Q: What does r2SCAN meta-GGA give for Zr on Al's site in CuAu-ordered GaAlAs2 (P-4m2) (an ordered alloy)?
A: The Zr–As nearest-neighbour bond length for charge +1 is 2.60 Å, the Zr displacement from the ideal lattice site, charge state +1 is 0.03 Å, the Zr–As nearest-neighbour bond length for charge 0 is 2.61 Å and the Zr displacement from the ideal lattice site, charge state 0 is 0.05 Å.